Calculated properties

Formula & System & Method & Remark & Result \\
\hline
wurtzite ZnO containing 8.33 at.% cadmium relative to total cations & (0001) film, biaxial strain ε = +3%, one Zn$_{44}$Cd$_{4}$O$_{48}$ quasirandom cell, no domain walls & r2SCAN+rVV10 & not checked against measurements & e$_{33}$ 1.90 C m⁻²; e$_{31}$ -0.45 C m⁻²; e$_{15}$ -0.41 C m⁻²; e$_{31}$,eff of a substrate-clamped thin film -1.81 C m⁻² \\
V,N-codoped polar orthorhombic ZrO$_{2}$ (Pca2₁) with V on 3.12% of cation sites and N on 1.56% of anion sites & fully relaxed, one Zr$_{31}$VO$_{63}$N special quasirandom structure (SQS), single-domain, x_1 along the long axis and x_3 along P, with P referenced to fluorite & LDA & not checked against measurements; functionals disagree widely & e$_{33}$ -2.40 C m⁻² \\
Pca2₁ ZrO$_{2}$ with 6.25% Sn on the cation sites & (111) film with ε$_{xx}$ = ε$_{yy}$ = -2% in the film plane, one quasirandom Zr$_{30}$Sn$_{2}$O$_{64}$ supercell, monodomain, index 1 for the long axis, index 3 for the polarization direction relative to fluorite & r2SCAN & not checked against measurements & e$_{33}$ -2.12 C m⁻²; e$_{31}$ -1.84 C m⁻²; e$_{32}$ -2.11 C m⁻²; e$_{15}$ -0.25 C m⁻²; e$_{24}$ 0.69 C m⁻² \\
wz-GaN:Sr,Zr with 8.33% Sr and 8.33% Zr as percentages of all cation sites & zero stress, single Ga$_{40}$Sr$_{4}$Zr$_{4}$N$_{48}$ SQS, monodomain state & LDA & not checked against measurements & e$_{33}$ 0.98 C m⁻²; e$_{31}$ -0.48 C m⁻²; e$_{15}$ -0.36 C m⁻²; e$_{31}$,eff of a substrate-clamped thin film -0.84 C m⁻² \\
polar orthorhombic Hf$_{0.5}$Zr$_{0.5}$O$_{2}$ (space group 29) with cation-site Tm at 12.5% and compensating O vacancies on 3.12% of the O sublattice & fully relaxed, one Hf$_{14}$Zr$_{14}$Tm$_{4}$O$_{62}$ special quasirandom structure (SQS), single-domain, x_1 along the long axis and x_3 along P, with P referenced to fluorite & HSE06 & not checked against measurements; functionals disagree widely & e$_{33}$ -0.42 C m⁻² \\
wurtzite ZnS containing 33.3 at.% calcium relative to total cations & zero stress, single Zn$_{32}$Ca$_{16}$S$_{48}$ SQS, monodomain state & HSE06 & not checked against measurements & e$_{33}$ 1.09 C m⁻²; e$_{31}$ -0.22 C m⁻²; e$_{15}$ -0.18 C m⁻²; e$_{31}$,eff of a substrate-clamped thin film -0.97 C m⁻² \\
polar orthorhombic Hf$_{0.75}$Zr$_{0.25}$O$_{2}$ (space group 29) with cation-site Gd at 6.25% and compensating O vacancies on 1.56% of the O sublattice & fully relaxed, one Hf$_{23}$Zr$_{7}$Gd$_{2}$O$_{63}$ special quasirandom structure (SQS), single-domain, x_1 along the long axis and x_3 along P, with P referenced to fluorite & r2SCAN & not checked against measurements & e$_{33}$ -1.29 C m⁻²; e$_{31}$ -1.60 C m⁻²; e$_{32}$ -1.51 C m⁻²; e$_{15}$ -0.25 C m⁻²; e$_{24}$ 0.62 C m⁻² \\
wurtzite AlN with Fe on 25% of the cation sites & stress-free, one quasi-random Al36Fe12N48 cell, single domain & r2SCAN+rVV10 & not checked against measurements; the gap is narrow, which makes responses unsure; an electronic state is unsure & e$_{33}$ 1.37 C m⁻²; e$_{31}$ -0.54 C m⁻²; e$_{15}$ -0.24 C m⁻²; e$_{31}$,eff of a substrate-clamped thin film -1.03 C m⁻² \\
polar orthorhombic (Pca21) Hf0.5Zr0.5O2 with La on 6.25% of the cation sites and Cl on 3.12% of the anion sites & stress-free, one quasi-random Hf15Zr15La2O62Cl2 cell, single domain, axis 1 the long one and 3 along the polarization as counted from fluorite & r2SCAN & not checked against measurements & e$_{33}$ -1.38 C m⁻²; e$_{31}$ -1.93 C m⁻²; e$_{32}$ -1.86 C m⁻²; e$_{15}$ -0.30 C m⁻²; e$_{24}$ 0.63 C m⁻² \\
Mg/W co-substituted Pca2₁ HfO$_{2}$ (Mg on 3.12% of cation sites, W on 3.12% of cation sites) & fully relaxed, one Hf$_{30}$MgWO$_{64}$ special quasirandom structure (SQS), single-domain, x_1 along the long axis and x_3 along P, with P referenced to fluorite & r2SCAN+rVV10 & not checked against measurements & e$_{33}$ -1.43 C m⁻²; e$_{31}$ -1.90 C m⁻²; e$_{32}$ -1.50 C m⁻²; e$_{15}$ -0.29 C m⁻²; e$_{24}$ 0.63 C m⁻² \\
wurtzite ZnO containing 25 at.% cadmium relative to total cations & (0001) film, biaxial strain ε = -3%, one Zn$_{36}$Cd$_{12}$O$_{48}$ quasirandom cell, no domain walls & r2SCAN & not checked against measurements & e$_{33}$ 1.01 C m⁻²; e$_{31}$ -0.85 C m⁻²; e$_{15}$ -0.66 C m⁻²; e$_{31}$,eff of a substrate-clamped thin film -1.35 C m⁻² \\
Sc/W co-substituted Pca2₁ ZrO$_{2}$ (Sc on 12.5% of cation sites, W on 6.25% of cation sites) & fully relaxed, one Zr$_{26}$Sc$_{4}$W$_{2}$O$_{64}$ special quasirandom structure (SQS), single-domain, x_1 along the long axis and x_3 along P, with P referenced to fluorite & HSE06 & not checked against measurements & e$_{33}$ -1.84 C m⁻²; e$_{31}$ -2.99 C m⁻²; e$_{32}$ -2.12 C m⁻²; e$_{15}$ -0.55 C m⁻²; e$_{24}$ 0.43 C m⁻² \\